Relaxed structures from a DFT study of these cases:
- W on Ga's site with added H near the interface of amorphous Al2O3 on β-Ga2O3(-201)
- W on Ga's site near the interface of amorphous Al2O3 on β-Ga2O3(-201)

They can include metastable forms and reference structures, such as a clean host or a free molecule. Learned potentials proposed many of the starting structures, and made any amorphous part.

A periodic cell (Al48Ga59HO162W, charge +3, net moment 1 μB), relaxed in r2SCAN:
271
Lattice="10.5862 0 0 0.3246 10.5813 0 0 0 25.3893" pbc="T T T"
Al 0.469 9.925 0.015
Ga 5.986 8.677 0.126
Ga 3.69 6.656 0.193
Ga 9.89 2.248 0.345
Ga 7.833 0.139 0.415
Ga 1.699 4.23 0.439
O 3.385 4.859 0.81
O 5.457 6.942 0.779
O 7.611 9.076 1.045
O 0.99 2.671 1.091
O 0.409 5.516 1.062
O 8.405 6.136 1.139
O 4.775 9.947 1.093
O 9.596 0.466 1.177
O 3.89 1.907 1.228
O 6.215 4.017 1.153
O 6.665 1.429 1.262
O 2.625 7.688 1.265
O 10.499 8.487 1.29
O 1.86 10.428 1.296
O 8.823 3.377 1.398
Ga 6.471 5.878 1.996
Ga 4.355 3.758 2.061
Ga 3.226 9.272 2.134
Ga 2.096 1.595 2.212
Ga 1.052 7.178 2.205
Ga 8.708 8.014 2.166
Ga 5.088 0.785 2.394
Ga 9.398 4.941 2.442
Ga 7.285 2.892 2.465
Ga 10.857 10.109 2.608
O 4.959 5.299 3.119
O 2.785 3.203 3.154
O 9.91 6.71 3.236
O 7.142 7.345 3.151
O 3.336 0.379 3.279
O 5.524 2.513 3.321
O 7.687 4.631 3.34
O 2.076 6.04 3.419
O 4.294 8.197 3.412
O 1.509 8.829 3.378
O 0.652 1.064 3.487
O 9.285 9.432 3.457
O 6.461 10.259 3.517
O 8.333 1.77 3.604
O 10.525 3.938 3.564
Ga 3.797 6.495 3.901
Ga 1.672 4.357 4.024
Ga 6.004 8.528 3.976
Ga 7.814 0.094 4.121
Ga 10.028 2.262 4.109
Ga 3.219 0.512 5.116
Ga 9.773 6.887 5.087
Ga 5.415 2.627 5.159
Ga 7.595 4.761 5.171
Ga 1.404 8.96 5.198
O 4.9 0.961 5.744
O 9.281 5.227 5.739
O 0.854 7.301 5.741
O 7.089 3.093 5.768
O 3.692 6.603 5.834
O 3.073 9.444 5.766
O 2.096 1.708 5.945
O 4.265 3.817 5.924
O 1.517 4.489 5.904
O 6.45 5.95 5.938
O 8.633 8.052 5.934
O 5.877 8.7 5.882
O 7.704 0.261 5.977
O 9.901 2.398 5.974
O 10.825 10.161 5.976
Ga 0.525 1.146 6.928
Ga 2.712 3.237 6.909
Ga 10.326 4.147 6.942
Ga 4.892 5.365 6.871
Ga 1.927 6.233 6.879
Ga 7.084 7.485 6.913
Ga 4.13 8.335 6.886
Ga 9.249 9.594 6.934
Ga 6.279 10.47 6.938
Ga 8.136 2.023 6.975
O 3.146 5.011 7.901
O 9.344 0.785 7.974
O 6.586 1.424 8.021
O 0.966 2.916 7.966
O 8.781 3.557 8.014
O 0.399 5.655 8.003
O 5.297 7.107 7.951
O 2.567 7.759 7.955
O 7.474 9.224 7.96
O 4.755 9.852 8.002
O 1.556 0.105 8.203
O 3.73 2.208 8.243
O 5.901 4.334 8.234
O 8.092 6.443 8.23
O 10.265 8.547 8.212
Ga 1.395 8.984 8.634
Ga 3.271 0.494 8.694
Ga 7.616 4.753 8.744
Ga 9.807 6.853 8.728
Ga 5.439 2.637 8.753
Ga 3.031 5.139 9.699
Ga 9.207 0.945 9.804
Ga 0.831 3.056 9.797
Ga 5.233 7.214 9.781
Ga 7.345 9.39 9.792
O 0.313 1.395 10.39
O 2.534 3.503 10.428
O 4.673 5.586 10.442
O 6.861 7.723 10.433
O 9.027 9.847 10.38
O 1.316 9.158 10.537
O 5.883 0.011 10.611
O 3.144 0.563 10.611
O 8.067 2.131 10.64
O 10.251 4.224 10.613
O 7.517 4.903 10.645
O 1.898 6.304 10.582
O 9.712 7.019 10.634
O 5.291 2.782 10.665
O 4.005 8.356 10.676
Ga 3.555 2.257 11.545
Ga 1.314 0.334 11.609
Ga 6.534 1.537 11.645
Ga 5.819 4.542 11.62
Ga 0.24 5.731 11.611
Ga 10 8.786 11.616
Ga 8.712 3.65 11.65
Ga 7.911 6.651 11.681
W 2.398 7.911 11.689
Ga 4.722 10.021 11.653
H 3.485 4.391 11.815
O 2.005 1.839 12.595
O 4.01 4.098 12.583
O 0.829 7.55 12.584
O 10.695 10.278 12.58
O 4.723 1.17 12.71
O 6.912 3.309 12.719
O 9.149 5.434 12.733
O 6.34 6.073 12.675
O 8.54 8.18 12.665
O 2.823 9.604 12.727
O 7.553 0.451 12.835
O 1.325 4.739 12.837
O 5.703 8.921 12.834
O 9.763 2.591 12.86
O 3.511 6.861 12.993
Ga 9.249 0.906 13.379
Ga 0.87 3.036 13.391
Ga 7.395 9.369 13.448
Ga 5.241 7.282 13.511
Ga 2.866 5.288 13.642
Al 4.651 1.175 14.536
Al 6.886 3.373 14.533
Al 9.124 5.536 14.562
Al 2.72 9.697 14.566
O 6.282 1.75 14.942
O 4.415 10.125 14.941
O 8.543 3.897 15.024
O 1.258 0.339 15.106
O 9.081 1.018 15.204
O 5.639 4.514 15.177
O 0.19 5.876 15.156
O 3.532 2.318 15.328
O 0.875 3.11 15.256
O 7.976 6.68 15.299
O 5.323 7.374 15.34
O 7.249 9.503 15.277
O 2.897 5.06 15.381
O 2.203 8.261 15.406
O 9.952 8.749 15.616
Al 0.629 7.513 15.659
Al 6.411 6.049 15.914
Al 1.863 1.743 16.025
Al 4.09 3.857 16.13
Al 7.23 0.722 16.159
Al 9.511 2.75 16.25
Al 5.5 9.086 16.217
Al 1.244 4.744 16.32
Al 10.454 10.417 16.269
Al 8.35 8.349 16.478
O 5.599 0.218 17.015
O 7.864 2.338 17.001
O 0.077 1.485 17.105
O 10.342 4.134 17.217
O 1.216 6.971 17.293
O 8.659 10.292 17.282
O 6.843 5.241 17.402
O 6.699 8.145 17.373
O 3.987 9.147 17.362
O 2.545 4.076 17.451
Al 2.363 8.427 17.469
O 1.038 9.647 17.502
O 2.593 1.126 17.57
O 5.031 3.501 17.679
O 9.165 7.168 17.725
Al 4.093 0.243 17.952
Al 6.906 3.398 18.123
Al 1.038 0.609 18.347
Al 8.097 5.904 18.402
Al 3.732 4.095 18.743
Al 10.693 7.354 18.713
Al 7.772 0.523 18.896
Al 10.143 4.074 18.963
O 8.388 4.234 19.014
O 6.604 1.897 19.168
Al 6.618 8.274 19.159
O 2.248 8 19.375
O 4.129 5.557 19.637
O 10.661 5.726 19.565
O 4.374 0.464 19.692
O 4.945 8.345 19.749
O 7.555 9.616 19.749
O 0.458 2.849 19.843
O 7.439 6.792 19.757
O 9.162 0.69 19.895
O 10.327 8.583 19.915
O 1.18 0.207 19.983
O 3.462 2.925 20.023
Al 3.636 7.185 20.113
Al 5.205 2.072 20.311
Al 1.92 3.054 20.845
Al 1.235 9.153 20.847
Al 4.419 9.722 20.809
O 5.806 3.722 20.949
Al 9.058 9.593 20.912
Al 10.519 1.274 20.952
Al 5.011 5.288 21.341
Al 0.311 5.803 21.325
Al 7.966 6.476 21.432
O 1.643 4.644 21.674
O 2.906 9.396 21.741
O 9.231 5.223 21.838
O 4.074 6.85 21.79
O 0.956 7.327 21.927
O 8.659 8.012 21.923
O 10.598 10.219 21.924
O 5.412 1.476 21.989
O 1.546 1.815 21.976
O 6.386 6.222 22.1
O 5.528 9.322 22.11
O 9.484 2.198 22.24
O 8.148 10.538 22.322
Al 6.165 0.065 22.763
Al 5.609 3.136 22.776
O 4.278 4.389 22.753
Al 5.479 7.635 22.839
Al 8.889 3.723 22.912
Al 9.248 0.647 23.242
Al 2.643 4.742 23.174
O 7.194 3.704 23.491
Al 3.113 9.4 23.548
Al 1.742 1.707 23.697
Al 1.002 7.372 23.684
Al 8.634 8.281 23.68
O 6.926 7.959 23.989
O 3.068 0.518 24.086
O 2.067 3.393 24.157
O 2.192 6.129 24.191
O 9.893 7.03 24.197
O 4.264 8.139 24.183
O 1.529 8.95 24.233
O 0.237 1.017 24.361
O 5.277 2.415 24.413
O 9.769 4.138 24.405
O 9.414 9.718 24.405
O 6.219 10.494 24.515
O 8.265 1.664 24.67
Al 4.496 0.965 25.137
Al 6.828 2.877 25.145
Al 9.605 5.66 25.273

A periodic cell (Al48Ga59HO162W, charge +2, net moment 2 μB), relaxed in r2SCAN:
271
Lattice="10.5862 0 0 0.3246 10.5813 0 0 0 25.3893" pbc="T T T"
Al 0.468 9.931 0.017
Ga 5.982 8.682 0.125
Ga 3.684 6.661 0.198
Ga 9.885 2.252 0.347
Ga 7.829 0.145 0.416
Ga 1.695 4.235 0.444
O 3.383 4.863 0.81
O 5.453 6.945 0.776
O 7.61 9.078 1.04
O 0.986 2.674 1.089
O 0.407 5.521 1.064
O 8.4 6.138 1.141
O 4.771 9.952 1.094
O 9.593 0.47 1.175
O 3.887 1.912 1.23
O 6.21 4.022 1.157
O 6.66 1.435 1.263
O 2.618 7.694 1.267
O 10.493 8.491 1.292
O 1.855 10.432 1.297
O 8.812 3.382 1.396
Ga 6.463 5.881 2.001
Ga 4.349 3.762 2.067
Ga 3.22 9.277 2.142
Ga 2.088 1.599 2.218
Ga 1.045 7.183 2.214
Ga 8.701 8.019 2.171
Ga 5.08 0.789 2.403
Ga 7.277 2.894 2.474
Ga 9.388 4.943 2.451
Ga 10.848 10.113 2.611
O 4.949 5.305 3.118
O 7.132 7.351 3.148
O 2.775 3.209 3.152
O 9.901 6.713 3.239
O 3.327 0.384 3.282
O 5.515 2.517 3.326
O 7.678 4.633 3.345
O 2.071 6.036 3.414
O 4.29 8.196 3.408
O 1.499 8.832 3.381
O 0.64 1.07 3.485
O 9.274 9.439 3.454
O 6.46 10.258 3.511
O 8.328 1.769 3.606
O 10.521 3.932 3.561
Ga 3.788 6.497 3.911
Ga 1.664 4.357 4.038
Ga 5.996 8.532 3.985
Ga 7.805 0.096 4.14
Ga 10.019 2.263 4.129
Ga 3.202 0.524 5.126
Ga 9.761 6.885 5.098
Ga 5.399 2.627 5.173
Ga 7.58 4.759 5.183
Ga 1.382 8.966 5.207
O 4.894 0.952 5.731
O 9.273 5.218 5.727
O 0.848 7.297 5.728
O 3.061 9.445 5.744
O 7.074 3.091 5.773
O 3.677 6.602 5.833
O 2.07 1.721 5.933
O 4.247 3.823 5.924
O 1.506 4.491 5.911
O 6.428 5.949 5.933
O 8.618 8.057 5.929
O 5.868 8.703 5.884
O 7.692 0.259 5.989
O 9.878 2.394 5.986
O 10.805 10.168 5.976
Ga 0.514 1.146 6.95
Ga 2.695 3.236 6.925
Ga 4.871 5.366 6.882
Ga 1.908 6.236 6.891
Ga 7.076 7.483 6.916
Ga 4.108 8.348 6.874
Ga 8.121 2.021 7
Ga 10.299 4.147 6.963
Ga 9.238 9.591 6.956
Ga 6.263 10.475 6.964
O 3.13 5.017 7.922
O 5.277 7.112 7.931
O 2.556 7.765 7.943
O 9.33 0.773 7.998
O 6.562 1.439 8.011
O 0.932 2.909 7.972
O 8.739 3.569 8.012
O 0.375 5.657 7.993
O 7.467 9.223 7.978
O 4.731 9.856 8.001
O 1.562 0.097 8.188
O 3.733 2.196 8.204
O 8.077 6.425 8.205
O 10.267 8.527 8.201
O 5.846 4.371 8.282
Ga 3.262 0.505 8.748
Ga 1.389 8.984 8.658
Ga 5.42 2.646 8.767
Ga 7.579 4.757 8.78
Ga 9.783 6.844 8.757
Ga 2.877 5.111 9.717
Ga 5.186 7.383 9.722
Ga 9.222 0.888 9.846
Ga 0.786 3.029 9.819
Ga 7.38 9.365 9.831
O 0.318 1.362 10.41
O 2.498 3.456 10.375
O 6.842 7.695 10.408
O 9.064 9.787 10.419
O 4.55 5.721 10.51
O 1.333 9.177 10.534
O 3.152 0.646 10.625
O 8.078 2.086 10.65
O 5.337 2.772 10.65
O 10.212 4.211 10.619
O 1.771 6.276 10.559
O 9.603 6.978 10.621
O 6.222 10.562 10.616
O 7.454 4.859 10.667
O 4.045 8.476 10.661
H 4.198 6.084 11.369
Ga 1.362 0.325 11.632
Ga 6.537 1.487 11.643
Ga 3.56 2.399 11.617
Ga 8.71 3.617 11.665
Ga 0.213 5.74 11.66
Ga 7.878 6.612 11.666
W 2.377 7.906 11.66
Ga 10.014 8.713 11.711
Ga 4.691 10.042 11.677
Ga 5.818 4.413 11.753
O 2.022 1.829 12.637
O 4.169 3.947 12.61
O 0.701 7.458 12.559
O 10.724 10.253 12.608
O 4.765 1.159 12.709
O 9.108 5.388 12.749
O 6.31 6.044 12.669
O 8.495 8.133 12.684
O 2.894 9.645 12.722
O 7.561 0.413 12.85
O 6.989 3.247 12.76
O 1.32 4.678 12.824
O 3.577 6.728 12.829
O 9.757 2.555 12.874
O 5.692 8.9 12.86
Ga 9.257 0.868 13.382
Ga 0.857 3.008 13.393
Ga 2.988 5.072 13.456
Ga 5.223 7.263 13.525
Ga 7.376 9.34 13.456
Al 4.676 1.178 14.518
Al 2.75 9.706 14.533
Al 6.919 3.347 14.563
Al 9.128 5.519 14.564
O 6.302 1.734 14.975
O 4.439 10.136 14.967
O 1.273 0.316 15.124
O 8.567 3.881 15.062
O 0.194 5.857 15.145
O 9.093 0.996 15.214
O 5.686 4.507 15.194
O 2.912 5.009 15.246
O 3.554 2.298 15.337
O 0.877 3.075 15.264
O 7.993 6.67 15.317
O 7.265 9.488 15.292
O 5.324 7.362 15.353
O 2.243 8.265 15.384
Al 0.667 7.497 15.597
O 9.983 8.733 15.608
Al 6.427 6.046 15.927
Al 1.896 1.726 16.014
Al 4.103 3.87 16.089
Al 7.264 0.695 16.158
Al 1.278 4.724 16.239
Al 5.524 9.083 16.219
Al 9.547 2.736 16.26
Al 10.487 10.402 16.258
Al 8.379 8.336 16.477
O 7.9 2.309 17.033
O 5.643 0.196 17.056
O 0.09 1.467 17.117
O 10.391 4.127 17.209
O 1.239 6.985 17.259
O 8.686 10.265 17.288
O 2.596 4.129 17.399
O 6.857 5.24 17.421
O 6.716 8.123 17.374
Al 2.384 8.423 17.417
O 4.009 9.143 17.369
O 1.061 9.635 17.505
O 2.614 1.127 17.575
O 5.051 3.495 17.663
O 9.188 7.171 17.736
Al 4.117 0.242 17.95
Al 6.924 3.398 18.117
Al 1.062 0.595 18.338
Al 8.118 5.911 18.405
Al 3.757 4.106 18.712
Al 10.735 7.371 18.694
Al 7.779 0.533 18.877
Al 10.175 4.09 18.945
O 8.419 4.242 19.011
O 6.613 1.91 19.182
Al 6.63 8.278 19.152
O 2.246 7.992 19.371
O 4.147 5.56 19.631
O 10.692 5.737 19.558
O 4.377 0.472 19.697
O 7.559 9.625 19.746
O 0.467 2.862 19.848
O 7.448 6.797 19.76
O 4.955 8.349 19.751
O 9.158 0.695 19.901
O 10.335 8.587 19.914
O 1.182 0.215 19.983
O 3.47 2.944 20.006
Al 3.643 7.187 20.099
Al 5.21 2.082 20.309
Al 1.932 3.066 20.839
Al 1.239 9.16 20.841
Al 4.424 9.725 20.805
Al 10.521 1.286 20.941
Al 9.063 9.604 20.901
O 5.812 3.729 20.962
Al 5.015 5.296 21.338
Al 0.321 5.813 21.316
Al 7.972 6.486 21.431
O 1.651 4.652 21.676
O 2.909 9.404 21.739
O 9.239 5.234 21.838
O 4.077 6.857 21.783
O 0.958 7.334 21.933
O 8.662 8.023 21.924
O 10.602 10.23 21.924
O 5.411 1.486 21.993
O 1.558 1.827 21.973
O 6.39 6.23 22.1
O 5.529 9.33 22.112
O 9.49 2.208 22.242
O 8.149 10.545 22.324
Al 6.166 0.075 22.762
Al 5.612 3.145 22.778
O 4.281 4.401 22.758
Al 5.479 7.642 22.835
Al 8.894 3.733 22.91
Al 9.254 0.652 23.237
Al 2.644 4.75 23.177
O 7.198 3.712 23.496
Al 3.113 9.407 23.545
Al 1.743 1.715 23.695
Al 1 7.379 23.687
Al 8.634 8.29 23.678
O 6.925 7.967 23.988
O 3.068 0.526 24.088
O 2.067 3.4 24.16
O 2.193 6.137 24.194
O 9.891 7.038 24.201
O 4.264 8.146 24.18
O 1.53 8.957 24.234
O 0.239 1.023 24.36
O 5.28 2.423 24.416
O 9.769 4.147 24.406
O 9.417 9.725 24.404
O 6.217 10.502 24.515
O 8.265 1.669 24.671
Al 4.497 0.973 25.141
Al 6.831 2.885 25.152
Al 9.603 5.667 25.278

A periodic cell (Al48Ga59HO162W, charge +1, net moment 1 μB), relaxed in r2SCAN:
271
Lattice="10.5862 0 0 0.3246 10.5813 0 0 0 25.3893" pbc="T T T"
Al 0.46 9.935 0.02
Ga 5.972 8.678 0.122
Ga 3.681 6.657 0.207
Ga 9.88 2.257 0.337
Ga 7.828 0.141 0.411
Ga 1.691 4.236 0.434
O 3.378 4.858 0.823
O 5.448 6.942 0.789
O 7.602 9.078 1.042
O 0.983 2.676 1.088
O 0.396 5.515 1.071
O 4.765 9.95 1.1
O 9.59 0.47 1.177
O 3.883 1.911 1.232
O 6.208 4.017 1.155
O 8.387 6.131 1.157
O 6.654 1.429 1.264
O 2.613 7.689 1.279
O 10.487 8.491 1.303
O 1.849 10.431 1.306
O 8.818 3.382 1.41
Ga 6.462 5.88 2.01
Ga 4.344 3.759 2.075
Ga 2.081 1.601 2.219
Ga 1.039 7.184 2.227
Ga 8.693 8.022 2.176
Ga 3.214 9.277 2.15
Ga 5.074 0.789 2.405
Ga 7.274 2.894 2.471
Ga 9.387 4.943 2.465
Ga 10.843 10.113 2.616
O 4.945 5.304 3.128
O 2.772 3.205 3.165
O 9.896 6.715 3.249
O 7.128 7.353 3.158
O 3.32 0.385 3.287
O 5.51 2.523 3.327
O 7.672 4.634 3.352
O 2.068 6.035 3.424
O 4.286 8.195 3.414
O 1.491 8.833 3.393
O 0.634 1.072 3.488
O 9.266 9.442 3.458
O 6.454 10.258 3.513
O 8.322 1.77 3.609
O 10.521 3.933 3.574
Ga 3.784 6.498 3.928
Ga 5.99 8.534 3.997
Ga 7.798 0.098 4.144
Ga 10.013 2.264 4.136
Ga 1.663 4.357 4.053
Ga 3.192 0.533 5.133
Ga 9.754 6.894 5.11
Ga 5.384 2.648 5.176
Ga 7.57 4.772 5.192
Ga 1.374 8.973 5.222
O 4.888 0.968 5.72
O 9.266 5.225 5.732
O 0.842 7.301 5.736
O 3.055 9.451 5.746
O 7.064 3.102 5.77
O 3.668 6.615 5.849
O 2.061 1.729 5.944
O 4.235 3.845 5.935
O 1.501 4.501 5.924
O 6.422 5.962 5.946
O 8.611 8.066 5.938
O 5.861 8.71 5.889
O 7.684 0.267 5.991
O 9.87 2.402 5.99
O 10.793 10.178 5.979
Ga 2.685 3.25 6.944
Ga 4.862 5.385 6.907
Ga 1.9 6.25 6.914
Ga 7.068 7.496 6.935
Ga 4.097 8.363 6.898
Ga 0.506 1.151 6.965
Ga 8.11 2.034 6.998
Ga 10.293 4.156 6.972
Ga 9.232 9.598 6.971
Ga 6.255 10.491 6.958
O 5.272 7.126 7.947
O 9.317 0.786 7.994
O 6.552 1.456 8.005
O 0.922 2.918 7.979
O 8.73 3.58 8.013
O 3.118 5.039 7.953
O 0.369 5.665 8.008
O 2.535 7.784 7.96
O 7.456 9.235 7.979
O 4.724 9.885 7.979
O 1.552 0.096 8.201
O 3.73 2.209 8.2
O 8.084 6.435 8.219
O 10.263 8.532 8.213
O 5.845 4.384 8.287
Ga 1.378 8.993 8.724
Ga 3.254 0.518 8.752
Ga 5.412 2.66 8.778
Ga 7.576 4.769 8.795
Ga 9.786 6.852 8.786
Ga 9.185 0.926 9.84
Ga 0.769 3.055 9.831
Ga 2.852 5.146 9.757
Ga 5.173 7.394 9.751
Ga 7.35 9.384 9.834
O 0.284 1.388 10.401
O 2.481 3.476 10.381
O 6.849 7.701 10.405
O 9.025 9.831 10.41
O 4.527 5.744 10.545
O 5.874 0.014 10.601
O 3.132 0.692 10.612
O 8.035 2.12 10.633
O 10.191 4.237 10.621
O 1.734 6.283 10.637
O 4.038 8.553 10.577
O 1.201 9.195 10.588
O 5.319 2.803 10.655
O 7.449 4.882 10.675
O 9.641 7.001 10.657
H 4.169 6.106 11.425
Ga 1.327 0.354 11.622
Ga 6.505 1.514 11.648
Ga 3.534 2.414 11.629
Ga 4.671 10.054 11.648
Ga 8.682 3.637 11.664
Ga 0.202 5.735 11.708
Ga 7.886 6.634 11.685
W 2.4 7.929 11.685
Ga 10.031 8.764 11.66
Ga 5.795 4.434 11.773
O 1.991 1.849 12.634
O 4.158 3.932 12.643
O 10.707 10.282 12.639
O 4.755 1.18 12.711
O 6.336 6.047 12.679
O 8.499 8.173 12.659
O 2.903 9.723 12.664
O 7.526 0.436 12.843
O 9.721 2.567 12.841
O 6.969 3.266 12.777
O 9.107 5.401 12.774
O 3.617 6.657 12.819
O 0.618 7.504 12.796
O 5.675 8.898 12.834
O 1.304 4.677 12.861
Ga 9.219 0.892 13.375
Ga 0.814 3.005 13.419
Ga 7.356 9.353 13.435
Ga 2.978 5.058 13.501
Ga 5.221 7.254 13.507
Al 2.79 9.765 14.446
Al 4.67 1.218 14.524
Al 6.906 3.371 14.587
Al 9.134 5.496 14.607
Al 0.549 7.64 14.625
O 4.455 10.159 14.937
O 6.296 1.752 15.01
O 1.292 0.271 15.145
O 8.563 3.874 15.086
O 0.186 5.967 15.118
O 2.174 8.24 15.128
O 9.082 0.983 15.203
O 0.748 2.941 15.244
O 5.677 4.534 15.22
O 2.898 5.061 15.293
O 8.003 6.679 15.312
O 5.323 7.366 15.333
O 7.257 9.487 15.269
O 3.528 2.321 15.353
O 9.981 8.759 15.406
Al 1.858 1.729 16.03
Al 6.439 6.077 15.964
Al 7.3 0.676 16.138
Al 4.075 3.893 16.129
Al 9.642 2.74 16.239
Al 5.56 9.06 16.181
Al 10.492 10.361 16.192
Al 8.459 8.294 16.446
Al 1.351 5.146 16.465
Al 2.342 8.311 16.96
O 5.641 0.127 17.069
O 0.108 1.382 17.136
O 7.964 2.268 17.061
O 10.471 4.179 17.204
O 8.719 10.199 17.247
O 1.501 6.785 17.33
O 6.741 8.063 17.341
O 3.948 9.051 17.251
O 2.645 4.158 17.44
O 6.945 5.235 17.414
O 1.047 9.466 17.442
O 2.608 1.039 17.553
O 5.095 3.511 17.678
O 9.312 7.183 17.706
Al 4.092 0.14 17.931
Al 6.979 3.395 18.117
Al 1.079 0.429 18.297
Al 8.228 5.926 18.385
Al 3.806 4.103 18.74
Al 0.333 7.41 18.699
Al 7.789 0.517 18.843
Al 10.219 4.087 18.939
O 8.467 4.234 19.009
Al 6.622 8.25 19.124
O 6.624 1.895 19.174
O 10.703 5.735 19.559
O 2.097 7.889 19.616
O 4.367 0.432 19.675
O 4.171 5.553 19.663
O 7.484 6.791 19.73
O 4.916 8.329 19.711
O 7.541 9.612 19.714
O 9.148 0.673 19.894
O 0.472 2.852 19.861
O 10.298 8.573 19.923
O 1.171 0.154 19.962
O 3.487 2.922 20.01
Al 3.602 7.165 20.12
Al 5.213 2.052 20.287
Al 1.941 3.052 20.831
Al 4.41 9.7 20.803
Al 10.532 1.258 20.911
Al 1.229 9.087 20.857
Al 9.057 9.587 20.876
O 5.815 3.709 20.964
Al 5.031 5.288 21.341
Al 0.329 5.811 21.311
Al 7.988 6.482 21.406
O 1.665 4.646 21.672
O 9.245 5.227 21.842
O 4.086 6.85 21.804
O 2.912 9.408 21.77
O 8.646 8.02 21.93
O 10.601 10.224 21.927
O 5.398 1.464 21.981
O 1.572 1.805 21.961
O 0.908 7.317 22
O 6.407 6.227 22.082
O 5.543 9.304 22.089
O 9.497 2.198 22.236
O 8.143 10.538 22.318
Al 6.16 0.056 22.748
Al 5.61 3.126 22.763
O 4.292 4.397 22.765
Al 5.483 7.629 22.831
Al 8.894 3.723 22.897
Al 9.258 0.637 23.215
Al 2.652 4.749 23.171
O 7.196 3.697 23.489
Al 3.102 9.398 23.56
Al 1.74 1.707 23.684
Al 0.978 7.362 23.734
Al 8.625 8.281 23.679
O 6.917 7.952 23.997
O 3.057 0.519 24.103
O 2.065 3.395 24.153
O 2.189 6.12 24.217
O 9.866 7.031 24.239
O 4.266 8.144 24.192
O 1.524 8.943 24.263
O 0.237 1.02 24.361
O 5.274 2.412 24.409
O 9.757 4.131 24.412
O 9.408 9.721 24.406
O 6.205 10.491 24.506
O 8.259 1.667 24.676
Al 4.491 0.966 25.14
Al 6.823 2.877 25.142
Al 9.581 5.648 25.292
